{"formula": "amorphous InGaZnO_x (In/Ga/Zn molar ratio 5/1/6)", "case": "O atom (neighbours Ga at 1.82 Å (which has 4 O), Zn at 1.97 Å (4 O), Zn at 2.02 Å (5 O), Zn at 2.03 Å (5 O)), quenched sample #7, defects: none, rearranged to lower energy, broadening: 1 eV, energy calibration: measured ZnO peak", "xc": "r²SCAN with half a core hole", "remark": "not checked against measurements; a learned potential made the glass", "peak cross-section of the O K-edge absorption (the only peak) [Mb]": 1.52}
{"formula": "low-density non-crystalline InGaZnO4 (mass density 5.24 g/cm³)", "case": "O atom (neighbours Zn at 2.07 Å (which has 4 O), Zn at 2.07 Å (4 O), In at 2.09 Å (4 O), In at 2.21 Å (5 O); 2.73 Å from the defect) at an O vacancy (charge +2; the missing O was bonded to 2 In, 1 Ga and 1 Zn; nearest metals Zn at 1.9 Å, Ga at 2.0 Å, In at 2.3 Å, In at 3.1 Å and In at 3.6 Å), broadened by 1 eV, energy scale aligned to the experimental peak of ZnO", "xc": "r²SCAN with half a core hole", "remark": "not checked against measurements; a learned potential made the glass; includes a lasting rearrangement of the glass", "peak cross-section of the O K-edge absorption (1st of 4 peaks) [Mb]": 1.14, "peak cross-section of the O K-edge absorption (2nd of 4 peaks) [Mb]": 0.80, "peak cross-section of the O K-edge absorption (3rd of 4 peaks) [Mb]": 0.65, "peak cross-section of the O K-edge absorption (4th of 4 peaks) [Mb]": 0.64}